BiSbSeTe2 in R3m, neutral Sb-on-Se antisite, 35-atom cell, from the pure elements | vdW-DF-cx (remark: doubtful: it includes the strain energy of another functional's geometry) | formation energy: 0.99 eV
ordered W₀.₅Mo₀.₅GeSi in Cmmm, neutral Ge monovacancy (V_Ge), 36-atom cell, chemical potentials of the pure elements | GGA-PBE | formation energy: 1.47 eV
HfZrN2 in P-6m2, neutral Hf vacancy, 36-atom cell, from the pure elements | PET-MAD-S 1.6 (machine-learned potential) | formation energy: 4.08 eV
K2GeAs2 in Ibam, neutral Li interstitial, 30-atom cell, from the pure elements | GGA-PBE (remark: doubtful: it includes the strain energy of another functional's geometry) | formation energy: 0.08 eV
WSSe in P3m1, neutral S-on-Se antisite (S_Se) (site 4 of 4), 36-atom cell, chemical potentials of the pure elements | r²SCAN+rVV10 (remark: doubtful: it includes the strain energy of another functional's geometry) | formation energy: -0.67 eV
Al₄As₃Bi in P3m1, neutral As monovacancy (V_As) (site 1 of 3), 32-atom cell, chemical potentials of the pure elements | PBE+D3 (remark: doubtful: it includes the strain energy of another functional's geometry) | formation energy: 3.50 eV
ordered GaTe₀.₂₅Se₀.₇₅ in P3m1, neutral Ga monovacancy (V_Ga) (site 4 of 4), 32-atom cell, chemical potentials of the pure elements | PET-OMat-S (machine-learned potential) (remark: doubtful: it includes the strain energy of another functional's geometry) | formation energy: 1.98 eV
Sn3Si3N8 in Pm, neutral Si-on-Sn antisite (site 2 of 3), 28-atom cell, from the pure elements | LAK (remark: doubtful: it includes the strain energy of another functional's geometry) | formation energy: -4.02 eV
Mo₃VN₄ in P3̄m1, neutral N monovacancy (v_N) (next to 6 Mo), 32-atom cell, chemical potentials of the pure elements | r²SCAN | formation energy: 1.72 eV
ordered Ga₀.₁₂₅Al₀.₈₇₅ in Cmmm, neutral Al monovacancy (V_Al) (next to 11 Al and 1 Ga), in the gallium-rich limit, using a cell of 32 atoms | LDA (remark: doubtful: it includes the strain energy of another functional's geometry) | formation energy: 0.76 eV
Sc7AlN8 in C2/m, neutral Sc vacancy (site 1 of 4), 32-atom cell, from the pure elements | GGA-PBEsol | formation energy: 9.69 eV
L12 Ga₃Lu, neutral Ga-on-Lu antisite (Ga_Lu), in the gallium-rich limit, using a cell of 32 atoms | GGA-PBEsol | formation energy: 0.74 eV
Al₄GaInN₆ in Cm, neutral Al monovacancy (V_Al) (site 3 of 4), 24-atom cell, chemical potentials of the pure elements | r²SCAN+D3(BJ) (remark: doubtful: it includes the strain energy of another functional's geometry) | formation energy: 9.40 eV
Hf₃S₄Se₂ in P3m1, neutral Se-on-S antisite (Se_S) (site 3 of 4), 36-atom cell, chemical potentials of the pure elements | PBE+D3(BJ) | formation energy: 0.59 eV
PbSb₄Te₇ in P3̄m1, neutral Sb-on-Te antisite (Sb_Te) (site 1 of 4), 36-atom cell, chemical potentials of the pure elements | r²SCAN (remark: doubtful: it includes the strain energy of another functional's geometry) | formation energy: 0.68 eV
SiGe3O8 in C2, neutral Ge interstitial, 24-atom cell, from the pure elements | r²SCAN | formation energy: 2.05 eV